DFT results

formula & symmetry & case & method & remark & result \\
\hline
CaCu5 & P6/mmm & - & r2SCAN+SOC & not checked against measurements & a-axis ρ₀λ figure of merit in the constant-mean-free-path approximation 12.5 ×10⁻¹⁶ Ω m²; c-axis ρ₀λ figure of merit in the constant-mean-free-path approximation 6.70 ×10⁻¹⁶ Ω m²; orientation-averaged ρ₀λ figure of merit in the constant-mean-free-path approximation 9.70 ×10⁻¹⁶ Ω m² \\
MoPt2-type VNi$_2$ & - & - & DFT-HSE06 & not checked against measurements; this method has a lower state, which isn't used & a-axis ρ₀λ figure of merit in the constant-mean-free-path approximation 4.25 ×10⁻¹⁶ Ω m²; (ρ₀λ)_b, constant mean free path 6.63 ×10⁻¹⁶ Ω m²; c-axis ρ₀λ figure of merit in the constant-mean-free-path approximation 15.1 ×10⁻¹⁶ Ω m²; orientation-averaged ρ₀λ figure of merit in the constant-mean-free-path approximation 6.63 ×10⁻¹⁶ Ω m² \\
post-perovskite NaIrO$_3$ & - & r²SCAN meta-GGA geometry, axes labelled b, c, a from longest to shortest & r2SCAN+SOC & - & a-axis ρ₀λ figure of merit in the constant-mean-free-path approximation 11.2 ×10⁻¹⁶ Ω m²; (ρ₀λ)_b, constant mean free path 968 ×10⁻¹⁶ Ω m²; c-axis ρ₀λ figure of merit in the constant-mean-free-path approximation 22.5 ×10⁻¹⁶ Ω m²; ρ·λ (constant-MFP model, with ρ taken as 3/Tr σ) 22.2 ×10⁻¹⁶ Ω m² \\
V$_3$Co & Pm$\bar{3}$n & r2SCAN-optimized geometry & DFT-HSE06 & - & resistivity–mean free path product, constant-λ approximation 16.1 ×10⁻¹⁶ Ω m² \\
CrB-type vanadium monoboride & Cmcm & - & DFT-PBEsol & not checked against measurements & a-axis ρ₀λ figure of merit in the constant-mean-free-path approximation 17.0 ×10⁻¹⁶ Ω m²; (ρ₀λ)_b, constant mean free path 11.3 ×10⁻¹⁶ Ω m²; c-axis ρ₀λ figure of merit in the constant-mean-free-path approximation 11.3 ×10⁻¹⁶ Ω m²; orientation-averaged ρ₀λ figure of merit in the constant-mean-free-path approximation 12.7 ×10⁻¹⁶ Ω m² \\
Hf$_6$CoBi$_2$ & P$\bar{6}$2m & r2SCAN-optimized geometry & DFT-PBEsol & - & a-axis ρ₀λ figure of merit in the constant-mean-free-path approximation 59.0 ×10⁻¹⁶ Ω m²; c-axis ρ₀λ figure of merit in the constant-mean-free-path approximation 7.61 ×10⁻¹⁶ Ω m²; ρ·λ (constant-MFP model, with ρ taken as 3/Tr σ) 18.2 ×10⁻¹⁶ Ω m² \\
YAu$_2$Si$_2$ & I4/mmm & r2SCAN-optimized geometry & r2SCAN+SOC & - & a-axis ρ₀λ figure of merit in the constant-mean-free-path approximation 18.5 ×10⁻¹⁶ Ω m²; c-axis ρ₀λ figure of merit in the constant-mean-free-path approximation 15.9 ×10⁻¹⁶ Ω m²; ρ·λ (constant-MFP model, with ρ taken as 3/Tr σ) 17.6 ×10⁻¹⁶ Ω m² \\
LaRh$_2$B$_2$C & I4/mmm & r2SCAN-optimized geometry & DFT-r2SCAN & - & a-axis ρ₀λ figure of merit in the constant-mean-free-path approximation 12.6 ×10⁻¹⁶ Ω m²; c-axis ρ₀λ figure of merit in the constant-mean-free-path approximation 20.8 ×10⁻¹⁶ Ω m²; ρ·λ (constant-MFP model, with ρ taken as 3/Tr σ) 14.5 ×10⁻¹⁶ Ω m² \\